Crystal  Case  Theory  Remark  C_Q(¹⁷O) [MHz]
amorphous InGaZnO4 (cooled at 270 K/ps)  O atom (bonded to 2 In, 1 Ga and 1 Zn; 3.05 Å from the defect) at interstitial H (charge -1; as H on metal; nearest metals Zn at 1.6 Å, In at 1.9 Å, Zn at 2.9 Å, In at 3.1 Å and Ga at 3.2 Å)  LAK on r2SCAN geometries  such values missed their lab check; a learned potential made the glass; usually not the lowest form at this charge; the sign means little, as η is near 1  2.89